DFT results

[r2SCAN+U] Li2FeF5 (space group C2/c): net magnetization = 0.00 μ_B/atom
[r2SCAN+U] orthorhombic Mn1 O6 V5 (space group No. 25): net magnetization = 0.00 μ_B/atom